{"formula": "fully H-covered Si(110) surface (one terminal H per first-layer Si)", "case": "band of the umbrella of CH3 bonded to Si (3 modes per cell) at the reacting site after the step Si-H* + SiMe3(NMe2) → Si-SiMe3* + HNMe2, 1.3 nm² per periodic cell", "xc": "r2SCAN+rVV10", "remark": "not checked against measurements; this method's intensities are noisy on Si and Ge, and weak ones by twofold or more; the product may have lower forms", "absolute IR intensity A per cell (E-field perpendicular to the surface) [km/mol]": 6.5}
{"formula": "acac(ads) + N2H4(ads) → Hacac(ads) + NH2NH(ads) on Mo(111)", "case": "Hacac: acetylacetone (enol), acac: acetylacetonate", "xc": "rev-vdW-DF2", "breaking N-H bond distance at the TS [angstrom]": 1.48, "dTS(O-H), forming bond [angstrom]": 1.11, "ν_imag of the transition state (magnitude, slab frozen) [cm-1]": 354, "transition-state net Bader charge of the adsorbate [e]": -1.73, "ΔZPE‡ (forward) [eV]": -0.13}
{"formula": "4H-silicon carbide", "case": "Mg atom occupying a C lattice site, 4H, C k site, charge state +2, 2 unpaired electrons, off-site Mg, free-carrier scattering neglected, defect concentration 1×10²⁰ cm⁻³, directionally averaged", "xc": "HSE06 (partly with r2SCAN force constants) + T-matrix and Boltzmann transport", "remark": "the same calculation in r2SCAN missed its lab check on dopants that give free carriers; the defect's scattering is probably a little low; leaves out scattering by the defect's spin or reorientation; may not be converged in the phonon mesh; from a small supercell, whose images affect the defect strongly", "relative decrease in lattice thermal conductivity κL at 300 K [%]": 65, "extra thermal resistivity at T = 300 K [m K/kW]": 4.0}
{"formula": "Ni(CH2CHCH2)Cp + BH3 → NiHCp + BH2CH2CHCH2 (ligand exchange, gas phase)", "xc": "ωB97M-V//ωB97X-D3(BJ)", "remark": "not checked against measurements", "heat of reaction ΔH at 298 K [kJ/mol]": 72.7, "Gibbs free energy change for the reaction at 100 °C and 1 bar [kJ/mol]": 49.7, "Gibbs free energy change for the reaction at 200 °C and 1 bar [kJ/mol]": 43.5, "Gibbs free energy change for the reaction at 300 °C and 1 bar [kJ/mol]": 37.3, "Gibbs free energy change for the reaction at 400 °C and 1 bar [kJ/mol]": 31.1}
{"formula": "Pt(MeCp)Me3 adsorbed on Ir(111), with a quarter layer of O in fcc hollows (2×2)", "case": "coverage 0.98 × 10¹⁴ cm⁻², molecular state", "xc": "rev-vdW-DF2", "remark": "not checked against measurements", "binding energy to the surface (negative if bound) [eV]": -1.20}
{"formula": "parallel InSe homobilayer undergoing a sliding-induced stacking transition from AbbA BccB to AbbA CaaC", "case": "anion sites in capitals, lowest plane first, at a biaxial strain of -4%", "xc": "rev-vdW-DF2", "remark": "not checked against measurements", "strained lattice constant a (fixed at the isolated layer's value at this strain) [angstrom]": 3.873, "change in the vacuum-to-vacuum electric potential difference, top minus bottom [mV]": 34.1, "2D switchable OOP polarization (half the absolute change in dipole moment per area) [pC/m]": 0.151, "2D elastic stiffness constant C11 of the monolayer [N/m]": 66.5, "2D elastic stiffness constant C12 of the monolayer [N/m]": 22.5}
{"formula": "reactant complex of the gas-phase reaction Ru(cyclo[CHCHCHCHN])(EtCp) + Si(OH)4 → Ru(cyclo[CHCHCHCHN])(OSi(OH)3) + EtCpH", "case": "singlet; second reactant: a molecular model of a silanol, in a model with no Si-H; surface modeled: silica; EtCpH: 1-ethylcyclopentadiene", "xc": "PBE0-D3(BJ)//ωB97X-D3(BJ)", "remark": "not checked against measurements", "enthalpy minus the summed enthalpies of the isolated reactants, all at 298 K [kJ/mol]": -53.7}
{"formula": "ZrB2", "sg": "P6/mmm", "case": "slip by 1/3[11-2-3] on (01-11), between atomic planes 1.45 Å apart", "xc": "LDA on r2SCAN geometries", "remark": "not checked against measurements", "γus (normal relaxation only) [mJ/m²]": 4625}
{"formula": "Si2ON2 (disilicon dinitride oxide)", "sg": "#36", "case": "Cl in an interstitial position", "xc": "DD-RSH-CAM", "remark": "a lower state may be missing; a charge may not be stable; this method missed its lab check on levels", "photoluminescence linewidth at 300 K for recombination of a conduction-band electron with the defect in charge state 0 [eV]": 0.86}
{"formula": "W (tungsten)", "sg": "#229", "case": "freestanding NW (wire axis ∥ [110], D = 1.28 nm), 36 atoms in one repeat length", "xc": "RPBE on rescaled r2SCAN geometries", "remark": "this method missed its lab check on elements' work functions", "work function [eV]": 4.07}
{"formula": "an isolated pair of neutral He and I atoms", "case": "lowest electronic state found, relative to the separate atoms", "xc": "scalar-relativistic CCSD(T)", "remark": "not checked against measurements", "interaction energy at a separation of 2.4 Å [eV]": 0.241, "interaction energy at a separation of 2.6 Å [eV]": 0.111, "interaction energy at a separation of 2.8 Å [eV]": 0.045, "interaction energy at a separation of 3 Å [eV]": 0.014}
{"formula": "bare Cu(111) versus AlN(0001), with NH2 on three in four of the top Al atoms and NH3 on the rest", "case": "initial uptake of HfCl4 after the inhibitor acetylacetone (enol) (100 Pa; a full layer wherever it stays), precursor supplied at 10 Pa", "xc": "transition-state theory on optB88-vdW//r2SCAN+rVV10 (no better than guessing on published processes)", "remark": "r2SCAN+rVV10 missed its lab check on sticking probabilities; first steps on ideal surfaces, not a film's selectivity; the limits are for a further step that takes 1 s or no time; this approach missed its lab check on selectivity; uptake on Cu(111) may be too high", "lower estimate of log10 of the relative uptake rate, Cu(111) vs. AlN, at T = 150 °C": -8.0, "lower estimate of log10 of the relative uptake rate, Cu(111) vs. AlN, at T = 250 °C": -9.3, "lower estimate of log10 of the relative uptake rate, Cu(111) vs. AlN, at T = 350 °C": -9.6, "upper end of the range of log10(rate on Cu(111) / rate on AlN) for uptake at 150 °C": 0.0, "upper end of the range of log10(rate on Cu(111) / rate on AlN) for uptake at 250 °C": 0.3, "upper end of the range of log10(rate on Cu(111) / rate on AlN) for uptake at 350 °C": 0.9}
{"formula": "reaction SiF3-SiH3 + F⁻ (Si-Si cleavage, aqueous, Si cluster model)", "case": "3 extra explicit H2O, [etchant] = 1 M, associative pathway", "xc": "ωB97M-V/SMD//B3LYP-D4", "remark": "this method missed its lab check", "largest free energy barrier at 25 °C measured from the reactants or any preceding minimum [kJ/mol]": 74.4, "lg(k/s⁻¹) per bond from Eyring theory at 25 °C and c(etchant) = 1 mol/L": -0.2, "common logarithm of the per-bond second-order rate constant k2 in L mol⁻¹ s⁻¹ (Eyring theory, 25 °C, infinite dilution)": 3.8}
{"formula": "the D022 Al3Nb(112) / 7.3 O atoms per nm² / D022 Al3Nb(112) junction", "case": "listed from the bottom up, close-packed rows parallel, the two leads aligned", "xc": "DFT (PBEsol)", "remark": "the same calculation in r2SCAN missed its lab check; an idealized interface", "minimum work of separation [J m⁻²]": 2.00}
{"formula": "CuAl2 (copper dialuminide)", "sg": "#140", "case": "W solute, chemical-potential range limited by precipitation of the pure elements or by vacancies forming spontaneously, without other compounds as competing phases", "xc": "optB86b-vdW on r2SCAN geometries", "remark": "the same calculation in r2SCAN missed its lab check", "activation energy for Al-vacancy-mediated diffusion at equilibrium under Cu-rich conditions, referenced to the most stable site [eV]": 2.03, "activation energy for Al-vacancy-mediated diffusion at equilibrium under Al-rich conditions, referenced to the most stable site [eV]": 2.47}
{"formula": "the gas-phase ion-pair formation e⁻ + SiHEt3 → SiHEt2⁺ + C2H5⁻ + e⁻", "xc": "CCSD(T)//ωB97X-D3(BJ)", "remark": "not checked against measurements", "reaction threshold energy from thermochemistry at 0 K [eV]": 10.48}
{"formula": "gaseous CuCp(N2)", "case": "name: (cyclopentadienyl)(dinitrogen)copper", "xc": "PBE0-D3(BJ)//ωB97X-D3(BJ)", "remark": "not checked against measurements", "IP_vert [eV]": 7.73}
{"formula": "splitting of a free AlOCl2 molecule into neutral AlOCl and Cl fragments", "xc": "B2GP-PLYP-D3(BJ)//ωB97X-D3(BJ)", "remark": "not checked against measurements", "bond dissociation energy D_0 [eV]": 3.11}
{"formula": "pair of neutral Sn and W atoms in vacuum", "case": "lowest state found, classical two-body scattering using the repulsive portion of V(R), COM collision energy", "xc": "scalar-relativistic Hartree-Fock", "remark": "not checked against measurements", "transport cross-section σtr at E = 100 eV [Å²]": 5.73, "transport cross-section σtr at E = 300 eV [Å²]": 3.64, "transport cross-section σtr at E = 1000 eV [Å²]": 2.07, "transport cross-section σtr at E = 3000 eV [Å²]": 1.17}
{"formula": "amorphous InGaZnO4 of low density (4.75 g/cm³)", "case": "Ga atom (bonded to 4 O; 2.64 Å from the defect) at interstitial H (charge +1; as a hydroxyl; nearest metals Zn at 2.4 Å, Ga at 2.5 Å, Ga at 2.6 Å, In at 2.8 Å and In at 3.0 Å)", "xc": "HSE06 on r2SCAN geometries", "remark": "such values missed their lab check; a learned potential made the glass; includes a lasting rearrangement of the glass", "C_Q(⁷¹Ga) [MHz]": -17.4}
{"formula": "nitrogen substituting for oxygen at the 180-degree domain wall on (100) in tetragonal PbTiO3", "case": "a and b constrained to SrTiO3 substrate values, total defect charge q = -1, defect at x, y, z = (0.5, 0.5, 0) in the non-polar parent phase cell, one per 65 Å² of wall area", "xc": "r2SCAN on r2SCAN+rVV10 geometries", "remark": "not checked against measurements; uncorrected for its images' field, which can attract the wall", "domain-wall binding energy of the defect (positive = bound) [eV]": 0.152, "absolute difference in defect energy between the two domains [eV]": 0.001}
{"formula": "a-InGaZnO (In:Ga:Zn = 4:2:3)", "case": "O atom (bonded to 3 In at 1.97 to 2.16 Å), defect-free, melt-quenched sample 5", "xc": "LAK on r2SCAN geometries", "remark": "such values missed their lab check; a learned potential made the glass", "¹⁷O quadrupolar coupling constant C_Q [MHz]": -3.71}
{"formula": "Cu_i in Si-rich a-SiN:H with 13 at.% H", "case": "q = 0, average of the lowest-energy sites of the cells", "xc": "DD-PBE0 on r2SCAN geometries", "remark": "not checked against measurements; the glass is a bond-switching model; the guest binds to a flaw of the glass in some cells", "formation energy with μ_Cu set to the energy of an isolated Cu atom [eV]": -1.27}
{"formula": "pair of neutral Na and Ru atoms in vacuum", "case": "state: lowest found, energy reference: free atoms", "xc": "scalar-relativistic ωB97M-V", "remark": "not checked against measurements", "interaction energy at a separation of 0.5 Å [eV]": 955.1, "interaction energy at a separation of 0.6 Å [eV]": 525.6, "interaction energy at a separation of 0.7 Å [eV]": 311.8, "interaction energy at a separation of 0.8 Å [eV]": 195.5, "interaction energy at a separation of 0.9 Å [eV]": 126.6, "interaction energy at a separation of 1 Å [eV]": 82.39}